Simulation summary

Fe5Pt [Cmmm]
functional: r²SCAN
11 component of the elastic stiffness tensor in Voigt notation: 246 GPa
12 component of the elastic stiffness tensor in Voigt notation: 160 GPa
13 component of the elastic stiffness tensor in Voigt notation: 180 GPa
22 component of the elastic stiffness tensor in Voigt notation: 310 GPa
23 component of the elastic stiffness tensor in Voigt notation: 97.5 GPa
33 component of the elastic stiffness tensor in Voigt notation: 295 GPa

Sn2GeTe3 [P-3m1]
functional: r2SCAN+rVV10
theoretical smallest same-k valence-to-conduction gap with SOC: 0.08 eV

Y4IrGe3 [Pmm2]
functional: r²SCAN
electronic density of states N(E_F) with SO coupling: 0.61 per eV per atom

Sc3Pd4Ge2Si2 [Immm]
functional: r²SCAN
Sc 3d partial density of states at the Fermi level per eV per Sc atom: 0.66
Pd 4d partial density of states at the Fermi level per eV per Pd atom: 0.22
Ge 4s partial density of states at the Fermi level per eV per Ge atom: 0.016
Ge 4p partial density of states at the Fermi level per eV per Ge atom: 0.29
Si 3p partial density of states at the Fermi level per eV per Si atom: 0.39

NaB3H8 [Pmn2_1]
functional: r2SCAN+rVV10
E(VB) − E(VB−1): 0.03 eV

Li3ScBr4Cl2 [C2]
functional: r²SCAN
electric field gradient V_zz at Sc: -0.50 ×10²¹ V/m²
EFG asymmetry parameter η at the Sc site: 0.37
magnitude of e²qQ/h at the Sc site: 2.69 MHz
frequency of the uppermost Sc NQR line: 0.567 MHz
electric field gradient V_zz at Cl: -3.00 ×10²¹ V/m²
EFG asymmetry parameter η at the Cl site: 0.84

Nb4FeSi [P4/mcc]
functional: r²SCAN
electric field gradient V_zz at Si: 3.68 ×10²¹ V/m²
EFG asymmetry parameter η at the Si site: 0.00

CaAg6F8 [R-3]
functional: r²SCAN
atomic volume: 14.6 A^3/atom

CsRb3Mg2Pb2 [Pm]
functional: r²SCAN
formation energy per atom: -0.23 eV per atom

Mn5Ge [Cmmm]
functional: r²SCAN
atomic volume: 13.9 A^3/atom

MgCo2V2O8 [Pm]
functional: r2SCAN+U
Curie point: 4.7 K
MFA critical temperature T_c: 11 K
Θ_CW: 11 K
energy width of the spin-wave spectrum: 4.3 meV
spin-wave stiffness: 3.5 meV Å²
exchange stiffness constant A_ex: 0.06 pJ/m

TiMo(PO4)3 [R3c]
functional: HSE06
theoretical lowest direct bandgap: 1.86 eV